Relaxed structures from a DFT study of interstitial O at the coincidence interface of IrAl(110) with O-terminated α-quartz SiO2(0001)

They can include metastable forms and reference structures, such as a clean host or a free molecule. Learned potentials proposed many of the starting structures, and made any amorphous part.

A slab (Al63Ir63O73Si30), relaxed in r2SCAN with the first 38 atoms held:
229
Lattice="0 8.4671 0 -14.9678 0 0 0 0 37.18" pbc="T T F"
Si -12.215 1.579 15.008
Si -9.733 5.807 15.061
Si -14.733 5.739 15.227
Si -7.29 1.727 15.259
Si -2.18 1.705 15.303
Si -4.706 5.992 15.285
O -13.592 0.952 15.493
O -0.994 4.904 15.822
O -10.976 5.304 15.922
O -5.91 1.82 16.134
O -8.476 5.984 16.102
O -3.346 6.146 16.165
O -8.473 1.477 16.342
O -11.264 1.665 16.34
O -3.3 1.253 16.43
O -0.937 1.65 16.403
O -5.817 5.534 16.43
O -13.713 5.913 16.502
Al -14.182 0.908 17.114
Al -2.096 5.154 17.146
Al -4.886 0.878 17.309
Al -7.585 5.045 17.321
Al -10.785 0.637 17.728
Al -10.874 5.057 17.655
Al -1.925 0.715 17.847
Al -7.863 0.76 17.882
Al -13.788 4.834 17.921
Ir -12.205 2.905 18.034
Al -4.857 4.988 17.969
Ir -9.213 7.127 18.039
Ir -6.293 2.949 18.109
Ir -0.476 2.998 18.096
Ir -9.199 3.079 18.081
Ir -3.297 3.081 18.127
Ir -3.395 7.19 18.108
Ir -12.468 7.272 18.088
Ir -6.241 7.305 18.103
Ir -0.278 7.27 18.103
O -8.784 2.972 6.513
O -11.351 7.251 6.54
O -6.067 7.252 6.507
O -13.939 2.916 6.644
O -3.562 3.072 6.628
O -1.345 7.322 6.62
O -4.601 2.248 7.55
O -7.074 6.504 7.526
O -12.172 6.411 7.648
O -2.258 6.451 7.625
O -9.66 2.238 7.654
O -14.809 2.133 7.754
Si -8.688 3.485 8.043
Si -11.264 7.684 8.096
Si -6.128 7.717 8.054
Si -13.86 3.382 8.191
Si -3.712 3.447 8.193
Si -1.346 7.67 8.199
O -6.768 0.635 8.504
O -9.305 4.87 8.517
O -11.972 0.528 8.653
O -14.519 4.74 8.697
O -4.416 4.788 8.688
O -2.048 0.508 8.783
O -7.415 3.15 8.979
O -9.953 7.381 8.991
O -12.583 3.053 9.118
O -4.962 7.346 9.106
O -0.107 7.289 9.158
O -2.579 3.051 9.274
Si -6.921 1.759 9.643
Si -9.426 6.001 9.656
Si -12.031 1.679 9.777
Si -14.522 5.913 9.803
Si -4.469 5.964 9.784
Si -2.071 1.652 9.912
O -10.563 1.952 10.393
O -5.516 2.027 10.405
O -13.037 6.184 10.369
O -3.013 6.206 10.444
O -7.993 6.26 10.368
O -0.609 1.882 10.551
O -8.012 1.25 10.716
O -10.498 5.495 10.755
O -13.053 1.204 10.944
O -0.546 5.468 11.014
O -5.508 5.552 10.955
O -3.106 1.202 11.082
Si -9.444 1.414 11.432
Si -11.936 5.699 11.454
Si -7.003 5.727 11.534
Si -4.589 1.52 11.633
Si -2.014 5.74 11.629
Si -14.475 1.467 11.662
O -9.861 8.439 12.018
O -12.391 4.292 12.091
O -7.499 4.297 12.092
O -5.232 0.207 12.311
O -2.578 4.405 12.345
O -14.941 0.13 12.437
O -9.312 2.476 12.64
O -11.837 6.823 12.607
O -14.355 2.674 12.727
O -1.957 6.906 12.743
O -4.505 2.666 12.772
O -6.984 6.782 12.765
Si -10.816 7.914 13.217
Si -8.435 3.673 13.255
Si -13.298 3.753 13.312
Si -6.139 7.972 13.447
Si -3.546 3.759 13.459
Si -0.986 7.943 13.508
O -11.605 0.705 13.804
O -9.402 4.804 13.839
O -14.095 4.984 13.962
O -7.146 0.54 14.161
O -1.943 0.605 14.17
O -4.499 4.86 14.161
O -12.371 3.077 14.431
O -9.95 7.266 14.4
O -7.51 3.116 14.464
O -2.626 3.065 14.602
O -5.147 7.372 14.591
O -0.203 7.2 14.695
Ir -9.326 0.698 20.046
Al -13.789 2.796 19.976
Al -10.788 2.824 20.023
Ir -12.312 4.934 20.047
Al -10.816 7.047 19.957
Al -1.822 7.049 20.031
Ir -12.291 0.704 20.073
Ir -6.332 0.719 20.112
Ir -3.338 0.71 20.084
Ir -0.352 0.746 20.09
Al -7.812 2.835 20.065
Al -4.822 2.811 20.085
Al -1.851 2.845 20.116
Ir -9.327 4.949 20.078
Ir -6.333 4.946 20.099
Ir -0.329 4.938 20.079
Ir -3.323 4.967 20.135
Al -7.811 7.04 20.056
Al -13.827 7.072 20.098
Al -4.828 7.073 20.112
Al -13.797 0.723 22.129
Al -10.831 0.714 22.126
Al -7.831 0.711 22.142
Al -1.838 0.718 22.139
Al -13.82 4.943 22.128
Al -10.807 4.946 22.123
Al -4.829 0.714 22.165
Ir -12.313 2.835 22.163
Ir -9.318 2.813 22.179
Ir -6.332 2.829 22.214
Ir -3.339 2.831 22.208
Ir -0.328 2.824 22.198
Al -7.837 4.949 22.157
Al -4.832 4.948 22.163
Al -1.821 4.951 22.171
Ir -12.308 7.047 22.162
Ir -9.332 7.068 22.171
Ir -6.332 7.053 22.206
Ir -3.321 7.057 22.212
Ir -0.344 7.072 22.188
Ir -12.312 4.94 24.249
Ir -12.314 0.711 24.262
Ir -9.332 0.711 24.27
Ir -6.341 0.699 24.281
Ir -3.328 0.698 24.261
Ir -0.323 0.704 24.268
Al -13.807 2.833 24.302
Al -10.823 2.827 24.276
Al -7.822 2.829 24.314
Al -4.831 2.823 24.315
Al -1.827 2.822 24.297
Ir -9.324 4.937 24.267
Ir -6.323 4.945 24.31
Ir -3.331 4.928 24.3
Ir -0.339 4.948 24.281
Al -13.802 7.059 24.276
Al -10.846 7.063 24.265
Al -7.845 7.059 24.276
Al -4.8 7.054 24.294
Al -1.828 7.057 24.328
Ir -9.365 7.067 26.321
Ir -6.323 7.075 26.344
Al -13.785 0.727 26.42
Al -10.842 0.716 26.424
Al -7.853 0.74 26.428
Al -4.859 0.704 26.389
Al -1.785 0.687 26.388
Ir -3.324 2.739 26.367
Ir -12.287 2.845 26.355
Ir -9.336 2.831 26.377
Ir -6.331 2.814 26.401
Ir -0.337 2.829 26.36
Al -13.799 4.936 26.407
Al -7.837 4.926 26.433
Al -10.823 4.953 26.399
Ir -12.329 7.053 26.364
Ir -3.334 7.072 26.379
Ir -0.292 7.059 26.381
Al -4.776 4.921 26.479
Al -1.877 4.938 26.451
Al -7.863 7.088 28.27
Ir -3.345 0.621 28.408
Ir -12.294 0.812 28.432
Ir -12.303 4.891 28.435
Ir -0.314 4.912 28.431
Ir -9.318 0.718 28.523
Ir -0.362 0.828 28.469
Ir -9.33 4.98 28.501
Ir -6.358 4.986 28.505
Ir -6.323 0.761 28.58
Al -13.806 2.835 28.599
Al -7.846 2.866 28.596
Ir -3.324 5.255 28.574
Al -4.963 7.104 28.637
Al -10.793 2.852 28.704
Ir -4.67 2.969 28.747
Al -10.929 7.083 28.684
Al -1.585 7.108 28.662
Ir -2.007 2.954 28.756
Ir -13.771 7.157 28.799
Al -7.907 0.103 30.431
Al -1.887 1.197 30.424
Al -13.77 5.382 30.364
Al -7.894 5.574 30.401
Al -4.701 1.256 30.469
Al -3.33 3.672 30.676
O -7.853 7.065 31.276
